Calculations on the (101) surface of tetragonal CuO (copper monoxide) (P4₂/mmc) (7.6 Å thick film) with DFT (PBEsol) yield an E_surf of 0.74 J m-2.

Calculations on t-tellurium with HSE06 hybrid DFT yield a theoretical smallest direct gap of 0.607 eV. Experiment gives it a band gap of 0.33 eV (0 K).